- parallel bilayer of CdI2-type PbBr2 in AbC BcA stacking, stacking listed bottom to top, anions in uppercase: optB86b-vdW (remark: not checked against measurements) interlayer shear mode frequency in the rigid-layer approximation 12.6 cm-1, wavenumber of the rigid-layer breathing mode 22.3 cm-1